Simulation summary

gas-phase silylation Ti(CH3)2Cp2 + Si2H6 → Ti(SiH3)(CH3)Cp2 + SiH3CH3 / ωB97M-V//ωB97X-D3(BJ) (remark: not checked against measurements) / reaction enthalpy at 298 K: -65.7 kJ/mol / Gibbs energy of reaction at 100 °C and 1 bar: -63.9 kJ/mol / Gibbs energy of reaction at 200 °C and 1 bar: -63.2 kJ/mol / Gibbs energy of reaction at 300 °C and 1 bar: -62.4 kJ/mol / Gibbs energy of reaction at 400 °C and 1 bar: -61.6 kJ/mol
gas-phase conversion of ReF6 to Re(SiCl3)F5 via silylation by Si2Cl6 with release of SiCl3F / ωB97M-V//ωB97X-D3(BJ) (remark: not checked against measurements; strong spin-orbit coupling is left out) / reaction enthalpy at 298 K: -89.4 kJ/mol / Gibbs energy of reaction at 100 °C and 1 bar: -96.9 kJ/mol / Gibbs energy of reaction at 200 °C and 1 bar: -99.2 kJ/mol / Gibbs energy of reaction at 300 °C and 1 bar: -101.4 kJ/mol / Gibbs energy of reaction at 400 °C and 1 bar: -103.7 kJ/mol
gas-phase reaction Ru(dmpd)2 + SiH(NH2)3 → RuH(dmpd) + Si(NH2)3(CH(C(CH2)(CH3))2), second reactant: a molecular model of a hydride on nitride; surface modeled: silicon nitride; dmpd: 2,4-dimethylpentadienyl / ωB97M-V//ωB97X-D3(BJ) (remark: not checked against measurements) / reaction enthalpy at 298 K: 235.2 kJ/mol / Gibbs energy of reaction at 100 °C and 1 bar: 215.0 kJ/mol / Gibbs energy of reaction at 200 °C and 1 bar: 210.3 kJ/mol / Gibbs energy of reaction at 300 °C and 1 bar: 205.7 kJ/mol / Gibbs energy of reaction at 400 °C and 1 bar: 201.2 kJ/mol
the gas-phase ligand exchange B(CH3)3 + SiH3N(CH3)2 → B(CH3)2(N(CH3)2) + SiH3CH3 / r²SCAN-D4//ωB97X-D3(BJ) (remark: not checked against measurements) / reaction enthalpy at 298 K: -80.0 kJ/mol
Ga(C2H5)3 + CH3 → Ga(C2H4)(C2H5)2 + CH4 (abstraction, gas phase) / ωB97M-V//ωB97X-D3(BJ) / reaction enthalpy at 298 K: -66.6 kJ/mol / Gibbs energy of reaction at 100 °C and 1 bar: -62.8 kJ/mol / Gibbs energy of reaction at 200 °C and 1 bar: -62.2 kJ/mol / Gibbs energy of reaction at 300 °C and 1 bar: -61.7 kJ/mol / Gibbs energy of reaction at 400 °C and 1 bar: -61.2 kJ/mol
the gas-phase ligand exchange ZrF4 + SiCl4 → ZrClF3 + SiCl3F / PW6B95-D3(BJ)//ωB97X-D3(BJ) (remark: not checked against measurements) / reaction enthalpy at 298 K: -29.3 kJ/mol
the gas-phase silylation Ti(CH3)Cl3 + SiHCl3 → Ti(SiCl3)(CH3)Cl2 + HCl / CCSD(T)//ωB97X-D3(BJ) (remark: not checked against measurements) / reaction enthalpy at 298 K: 180.5 kJ/mol
the gas-phase ligand exchange Sn(N(CH3)2)4 + AlCl3 → Sn(N(CH3)2)3Cl + Al(N(CH3)2)Cl2 / PBE0-D3(BJ)//ωB97X-D3(BJ) (remark: not checked against measurements) / reaction enthalpy at 298 K: -50.0 kJ/mol
V(N(CH3)2)4 + H → V(CH3NCH2)(N(CH3)2)3 + H2 in the gas phase / PBE0-D3(BJ)//ωB97X-D3(BJ) (remark: the same calculation in ωB97M-V missed its lab check on transition metals' reaction enthalpies; a ground state's spin is unsure) / reaction enthalpy at 298 K: -76.6 kJ/mol
ligand-exchange pathway from Nb(CH3)3Cl2 + Zn(C2H5)2 to Nb(C2H5)(CH3)2Cl2 + Zn(C2H5)(CH3) in the gas phase / ωB97M-V//ωB97X-D3(BJ) (remark: not checked against measurements) / reaction enthalpy at 298 K: -16.8 kJ/mol / Gibbs energy of reaction at 100 °C and 1 bar: -21.6 kJ/mol / Gibbs energy of reaction at 200 °C and 1 bar: -22.9 kJ/mol / Gibbs energy of reaction at 300 °C and 1 bar: -24.2 kJ/mol / Gibbs energy of reaction at 400 °C and 1 bar: -25.6 kJ/mol
gas-phase reaction of the precursor Ir(C2H4)(acac) with the co-reactant CH3OH, giving IrH(C2H4)(CH3O)(acac) by oxidative addition, acac: acetylacetonate / PBE0-D3(BJ)//ωB97X-D3(BJ) (remark: the same calculation in ωB97M-V missed its lab check on transition metals' reaction enthalpies) / reaction enthalpy at 298 K: -115.4 kJ/mol
ligand-exchange pathway from Rh(CH3)Cl2 + Al(CH3)3 to Rh(CH3)2Cl + Al(CH3)2Cl in the gas phase / r²SCAN-D4//ωB97X-D3(BJ) (remark: not checked against measurements) / reaction enthalpy at 298 K: -96.0 kJ/mol
gas-phase oxygen transfer Ir(hfac)(CO)2 + N2O → IrO(hfac)(CO)2 + N2, hfac: hexafluoroacetylacetonate / PBE0-D3(BJ)//ωB97X-D3(BJ) (remark: the same calculation in ωB97M-V missed its lab check on transition metals' reaction enthalpies) / reaction enthalpy at 298 K: 61.4 kJ/mol
gas-phase protolysis SiH(CH3)3 + CH3C(O)OH → SiH(CH3)2(OC(CH3)(O)) + CH4 / PW6B95-D3(BJ)//ωB97X-D3(BJ) / reaction enthalpy at 298 K: -104.3 kJ/mol
the gas-phase protolysis Rh(hfac)(CO)2 + HCl → RhCl(CO)2 + Hhfac, Hhfac: hexafluoroacetylacetone (enol), hfac: hexafluoroacetylacetonate / PW6B95-D3(BJ)//ωB97X-D3(BJ) (remark: the same calculation in ωB97M-V missed its lab check on transition metals' reaction enthalpies) / reaction enthalpy at 298 K: 81.8 kJ/mol
gas-phase abstraction Ni(dmap)2 + CH3 → Ni(CH3N(CH3)CHCH(CH3)O)(dmap) + CH4, dmap: 1-dimethylamino-2-propoxide / PW6B95-D3(BJ)//ωB97X-D3(BJ) (ωB97X-V for some structures) (remark: the same calculation in ωB97M-V missed its lab check on transition metals' reaction enthalpies; spin-contaminated) / reaction enthalpy at 298 K: -67.0 kJ/mol